Crystal & Symmetry & Functional & Interband ε2 (3 eV) & Interband ε2 (5 eV) \\
\hline
Co2DyGe2 & I4/mmm, no. 139 & DFT-r2SCAN & 11 & 9.1 \\